Simulation summary

Cd2 S1 Se1 in P6<sub>3</sub>mc, hexagonal; LAK (remark: doubtful: it includes the strain energy of another functional's geometry); formation enthalpy: -0.85 eV atom⁻¹
Mg6 S5 Se1 in P3m1, trigonal; WC; formation enthalpy: -1.40 eV atom⁻¹
C1 Ge3 Si3 Sn1 in Pmm2, orthorhombic; PET-OMAD-S (machine-learned potential); formation enthalpy: 0.22 eV atom⁻¹
O6 Sc1 Sn2 Ta1 in Amm2, orthorhombic; DFT-PBEsol; formation enthalpy: -2.42 eV atom⁻¹
B6Sb in R-3m; DFT-PBE; formation enthalpy: 0.03 eV atom⁻¹
Ni3 Pd4 in R-3m, rhombohedral, in the ferromagnetic phase; DFT-PBE (remark: doubtful: it includes the strain energy of another functional's geometry); formation enthalpy: 0.07 eV atom⁻¹
Pb1 Zn2 in P6<sub>3</sub>/mmc, hexagonal; DFT-PBEsol; formation enthalpy: 0.10 eV atom⁻¹
Mg2 S1 Te1 in R-3m, rhombohedral; DFT-PBE; formation enthalpy: -1.04 eV atom⁻¹
ScBiO3 in R3c; DFT-PBE; formation enthalpy: -2.35 eV atom⁻¹
Co3 Ge2 Ni2 Si3 in Cmmm, orthorhombic; DFT-PBE (remark: doubtful: it includes the strain energy of another functional's geometry); formation enthalpy: -0.26 eV atom⁻¹
As1 Ca1 Cd1 I1 in Pmm2, orthorhombic; DFT-PBEsol (remark: doubtful: it includes the strain energy of another functional's geometry); formation enthalpy: -0.72 eV atom⁻¹
S4 Se3 Zn7 in R3m, rhombohedral, R3m ordering, 43% unlike pairs; DFT (LDA); formation enthalpy: -0.82 eV atom⁻¹
Hf1 Se2 Te2 W1 in P-6m2, hexagonal; rev-vdW-DF2; formation enthalpy: -0.61 eV atom⁻¹
Al6 Dy3 Fe2 in Pmmn, orthorhombic; DFT-PBE; formation enthalpy: -0.33 eV atom⁻¹
Se4 V1 Y1 in P3m1, trigonal; MACE-MPA-0 (machine-learned potential) (remark: doubtful: it includes the strain energy of another functional's geometry); formation enthalpy: -0.84 eV atom⁻¹
rhombohedral boron nitride; PET-OMAD-S (machine-learned potential) (remark: doubtful: it includes the strain energy of another functional's geometry); formation enthalpy: -1.36 eV atom⁻¹; vs lab value: formation enthalpy = -247.6 kJ/mol (r-BN (rhombohedral), 298 K, derived from measured w-BN to r-BN transformation enthalpy, transformation enthalpy calorimetry)
Mo1 P3 Ta1 W1 in P-6, hexagonal; DFT (LDA); formation enthalpy: -0.79 eV atom⁻¹
FeB-type TiSi in Pnma; SevenNet-l3i5 (machine-learned potential); formation enthalpy: -0.80 eV atom⁻¹; vs lab value: formation enthalpy = -39.2 kcal/mol (298 K)
F1 Ta2 in Fmmm, orthorhombic; DFT-r2SCAN; formation enthalpy: -0.93 eV atom⁻¹
Hf2 W1 in Cmmm, orthorhombic; DFT-PBEsol; formation enthalpy: 0.16 eV atom⁻¹
MgSiSb2O8 in Amm2; DFT-r2SCAN; formation enthalpy: -1.77 eV atom⁻¹
CuPt-ordered Ga<sub>2</sub>AsSb in R3m, rhombohedral; PET-MAD-S 1.6 (machine-learned potential); formation enthalpy: -0.31 eV atom⁻¹
Ag3 Pt1 Sn4 in P2/m, monoclinic; DFT (LDA); formation enthalpy: -0.10 eV atom⁻¹
Ga1 In1 Te2 in P-6m2, hexagonal; PBE+D3(BJ); formation enthalpy: -0.27 eV atom⁻¹